With PBEsol on HSE06 geometries, we obtain for the Mn_Ga–V_N pair in alpha-GaN (charge -1, spin 2, about C1 symmetry, nucleus: Ga with 4 N at 1.92 to 1.96 Å, 5.36 Å from the atom with the most spin) (remark: may be spin-contaminated) a quadrupole coupling eQVzz/h of ⁶⁹Ga of -5.66 MHz and a net spin on the atom (in its Voronoi cell) of -0.004 electrons.